DFT results

compound  symmetry  system  method  remark  result
dehydrated amorphous SiO2 with strained, exposed Si sites and 1.4 free OH/nm²  -  surface O atom (bonded to H and Si, and to Zr of the adsorbate; 0.3 Å below the adsorbate-free surface's top heavy atom) beside intact adsorbed ZrCl4, adsorbate coverage of 0.69 per nm²  r²SCAN on r²SCAN+rVV10 geometries  one small patch, and a learned potential made the glass; the surface is metastable, as it has a lower form; at best metastable, as a reacted form is lower  Q_Bader of O (ground state) -1.47 e; final-state partial charge on O from Bader analysis, including the charge of the core hole -1.05 e
baddeleyite (zirconia)  -  Hf_Zr center, q = 0  DFT (r2SCAN)  -  Bader charge on a single O atom at 2.0 Å from the defect centre -1.30 e; net Bader charge of one oxygen atom located 2.1 Å from the center of the defect, for the lower-valued of 2 kinds of site there -1.36 e; average Bader charge of 2 O atoms 2.1 Å from the defect center (higher-valued of 2 types at that distance) -1.30 e; q_Bader(O) averaged over 3 atoms 2.2 Å from the defect center -1.36 e; Bader charge on a single Zr atom at 3.3 Å from the defect centre 2.66 e; q_Bader(Zr) averaged over 2 atoms 3.4 Å from the defect center 2.66 e
monoclinic HfO2  P21/c  F on O's site, charge -1, on the O site with 3 Hf at 2.04 to 2.14 Å  DFT (r2SCAN)  -  q_Bader(O) averaged over 2 atoms 2.9 Å from the defect center -1.36 e; Bader charge on a single O atom at 3.0 Å from the defect centre -1.36 e; Bader charge on a single O atom at 3.3 Å from the defect centre -1.36 e; Bader charge on a single Hf atom at 3.6 Å from the defect centre 2.63 e; Bader charge on a single O atom at 3.6 Å from the defect centre -1.35 e; Bader charge on a single Hf atom at 3.9 Å from the defect centre 2.61 e
amorphous Al2O3 with 7.2 OH per nm²  -  O atom (bonded to H and C, and to Al of the surface) of intact adsorbed EtOH, coverage 0.90 per nm²  r²SCAN on r²SCAN+rVV10 geometries  one small patch, and a learned potential made the glass; the surface is metastable, as it has a lower form  Q_Bader of O (ground state) -1.29 e; final-state partial charge on O from Bader analysis, including the charge of the core hole -0.94 e; Bader electrons gained by the adsorbate upon core-hole creation (overestimates the charge transfer) 0.12
amorphous InGaZnO4 with 6.9 OH groups/nm²  -  surface O atom (bonded to Ga, and to Hf of the adsorbate; 0.3 Å below the adsorbate-free surface's top heavy atom) beside the adsorbed product of the step O-H* + Hf(NMe2)4 → O-Hf(NMe2)3* + HNMe2, adsorbate coverage of 0.86 per nm²  r²SCAN on r²SCAN+rVV10 geometries  one small patch, and a learned potential made the glass; the surface is metastable, as it has a lower form; the product may have lower forms  Q_Bader of O (ground state) -1.24 e; final-state partial charge on O from Bader analysis, including the charge of the core hole -0.73 e
amorphous HfO2 layer between (001)-oriented TiN electrodes  -  O atom (bonded to 1 Al at 1.84 Å and 2 Hf at 2.01 to 2.15 Å; bonded to the added Al; 4.4 Å into the amorphous HfO2 from the electrode's outer plane) at Al on N's site (2.6 Å into the amorphous HfO2 from the electrode's outer plane) in a stack  DFT (r2SCAN)  one small model of the interface; the stack has a lower, rebuilt form; includes a wider rearrangement of the stack; atoms move off their sites  topological (Bader) charge of O in the ground state -1.46 e; number of extra electrons on the core-ionised atom in bands within approximately 1 eV of the Fermi level 0.00
clean Ir(111)  -  O atom (bonded to C; O-C 1.17 Å; one of 3 alike) of intact adsorbed Mo(CO)6, adsorbate coverage of 0.98 per nm²  r²SCAN on r²SCAN+rVV10 geometries  at best metastable, as a reacted form is lower  Q_Bader of O (ground state) -1.14 e; final-state partial charge on O from Bader analysis, including the charge of the core hole -0.74 e; Bader electrons gained by the adsorbate upon core-hole creation (overestimates the charge transfer) 0.86; range of initial-state O 1s core-level shifts among like atoms (max − min) 0.16 eV